glassy InGaZnO4, Zn atom (with a share of the trapped electrons; neighbours O at 1.98, 2.01 and 2.08 Å; nearest metal In at 2.71 Å; 1.56 Å from the defect) at an O vacancy (charge 0; the missing O was bonded to 3 In and 1 Zn; nearest metals Zn at 1.6 Å, In at 2.0 Å, In at 2.3 Å, In at 2.5 Å and Zn at 3.0 Å)
functional: r2SCAN
remark: not checked against measurements; a learned potential made the glass; with the core hole its sign may differ
initial-state Zn 1s binding-energy shift (relative to its element's mean in the defect-free film): 0.87 eV
initial-state Zn 1s binding-energy shift (relative to the same atom without the defect): 0.65 eV

amorphous gallium zinc oxide with an atomic Ga:Zn ratio of 1:2, Zn atom (bonded to 3 O; to 4 O without the defect; 2.80 Å from the defect) at an O vacancy holding two H (charge +2; as one H on metal and a hydroxyl; the missing O was bonded to 1 Ga and 3 Zn; nearest metals Ga at 1.9 Å, Zn at 1.9 Å, Zn at 2.1 Å, Zn at 2.8 Å and Zn at 3.3 Å)
functional: r2SCAN
remark: not checked against measurements; a learned potential made the glass; without the cell's charged background, about 0.2 eV higher per unit of positive charge; with the core hole its sign may differ
initial-state Zn 1s binding-energy shift (relative to its element's mean in the defect-free film): 0.87 eV
initial-state Zn 1s binding-energy shift (relative to the same atom without the defect): 0.60 eV

amorphous oxide with a metal composition of In:Ga:Zn = 1:1:4, Zn atom (bonded to 4 O; 2.06 Å from the defect) at an O vacancy holding one H (charge +1; as H on metal; the missing O was bonded to 4 Zn; nearest metals Zn at 2.1 Å, Zn at 2.3 Å, Zn at 2.4 Å, Zn at 2.6 Å and Zn at 3.3 Å)
functional: r2SCAN
remark: not checked against measurements; a learned potential made the glass; includes a lasting rearrangement of the glass; without the cell's charged background, about 0.2 eV higher per unit of positive charge; with the core hole its sign may differ
initial-state Zn 1s binding-energy shift (relative to its element's mean in the defect-free film): -0.01 eV
initial-state Zn 1s binding-energy shift (relative to the same atom without the defect): 0.28 eV

amorphous oxide with a metal composition of In:Ga:Zn = 1:3:6, Zn atom (bonded to 4 O; 3.88 Å from the defect) at interstitial H (charge -1; as H on metal; nearest metals Ga at 1.6 Å, Zn at 1.9 Å, Zn at 2.6 Å, Ga at 2.7 Å and Ga at 3.1 Å)
functional: r2SCAN
remark: not checked against measurements; a learned potential made the glass; usually not the lowest form at this charge; without the cell's charged background, about 0.2 eV higher per unit of positive charge; with the core hole its sign may differ
initial-state Zn 1s binding-energy shift (relative to its element's mean in the defect-free film): -0.52 eV
initial-state Zn 1s binding-energy shift (relative to the same atom without the defect): 0.14 eV